DFT results

When CsTaS3 [P6_3mc] is calculated with DFT (PBEsol) (remark: doubtful: the gap is so narrow that the bands may be inverted), the directional harmonic mean hole mass ⟨1/mh*⟩⁻¹ is 1.117 m₀. We ran DFT (PBEsol) on CsLuS2 [R-3m] and found that its volume is 26.8 Å3/atom. When AgPb [P4/mmm] (superlattice with 1/1 periodicity) is calculated with PET-OMat-S (machine-learned potential) (remark: doubtful), the Voigt–Reuss–Hill shear modulus is 5.75 GPa, the isotropic Young's modulus in the Voigt–Reuss–Hill (VRH) scheme is 16.58 GPa and the Poisson's ratio νH in the Hill approximation is 0.441. We ran DFT (PBEsol) on In2GaAlAs4 [P-4m2] (remark: doubtful: the gap is so narrow that the bands may be inverted) and found that its directional harmonic mean hole mass ⟨1/mh*⟩⁻¹ is 0.051 m₀.